{"compound": "amino-functionalized HfO2(001) (monoclinic phase, μ-NH2 coverage 3.8/nm², μ-OH coverage 3.8/nm²)", "system": "reaction O-H* + MoOCl4 → O-MoOCl3* + HCl, 1.06 nm² supercell, gas pressure 10 Pa", "method": "transition-state theory on HSE06-D3(BJ)//r2SCAN+rVV10", "remark": "r2SCAN+rVV10 missed its lab check on sticking probabilities; a higher saddle may lie on the way; an unconfirmed saddle; from a constrained structure, not a true saddle; the slab has a lower form; with estimated vibrations", "Arrhenius activation energy of the reaction from the adsorbed state at 250 °C [eV]": 0.29, "log10 k_fwd (k_fwd in s⁻¹, adsorbed reactant) at 250 °C": 10.0, "log10 of the reactive sticking probability at 250 °C": 0.0}
{"compound": "noncrystalline SiO2 with a surface Si-CH3 concentration of 4.1 per nm²", "system": "reaction Ru(PhEt)(Et-chd) → Ru(PhEt)* + Et-chd (Ru(PhEt)(Et-chd) = (1-ethyl-1,4-cyclohexadiene)(ethylbenzene)ruthenium), 1.45 nm² supercell, gas pressure 10 Pa", "method": "transition-state theory on rev-vdW-DF2//r2SCAN+rVV10", "remark": "this method missed its lab check on sticking probabilities; a lower path may exist; an upper limit; from a constrained structure, not a true saddle; may include the release of crowding strain; one patch of a glass that a learned potential made; the slab may have a lower form; with estimated vibrations", "Arrhenius activation energy of the reaction from the adsorbed state at 250 °C [eV]": 2.97, "log10 k_fwd (k_fwd in s⁻¹, adsorbed reactant) at 250 °C": -18.1, "log10 of the reactive sticking probability at 250 °C": -31.1}
{"compound": "clean (111) facet of Cu", "system": "reaction [C4H9S]* + Cu(hfac)2 → hfac* + [C4H9S]Cu(hfac) (Cu(hfac)2 = bis(hexafluoroacetylacetonato)copper) at a full inhibitor layer of butanethiol (bound by BuSH → C4H9S* + ½ H2; 6.1 per nm²), less one molecule per cell,, 1.48 nm² supercell, gas pressure 10 Pa", "method": "transition-state theory on rev-vdW-DF2//r2SCAN+rVV10", "remark": "not checked against measurements; a surface atom is drawn up, over an unknown barrier; from a constrained structure, not a true saddle; the adsorbed precursor is ionized, so this holds only at about one per cell; with estimated vibrations", "Arrhenius activation energy of the reaction from the adsorbed state at 250 °C [eV]": 2.46, "log10 k_fwd (k_fwd in s⁻¹, adsorbed reactant) at 250 °C": -9.7}
{"compound": "Ru(0001) surface covered by a quarter monolayer of oxygen on hcp sites in a (2×2) pattern", "system": "reaction Hf(MeCp)2Me(OMe) → Hf(MeCp)2(OMe)* + Me* (Hf(MeCp)2Me(OMe) = methoxo(methyl)bis(methylcyclopentadienyl)hafnium), 1.01 nm² supercell, gas pressure 10 Pa", "method": "transition-state theory on optB88-vdW//r2SCAN+rVV10", "remark": "r2SCAN+rVV10 missed its lab check on sticking probabilities; a lower path may exist; crowded by its periodic images", "Arrhenius activation energy of the reaction from the adsorbed state at 250 °C [eV]": 0.14, "log10 k_fwd (k_fwd in s⁻¹, adsorbed reactant) at 250 °C": 12.1, "lg(k_rev/s⁻¹), T = 250 °C": 0.1, "log10(r_fwd / s⁻¹) per site at 250 °C, reverse reaction neglected": 4.1}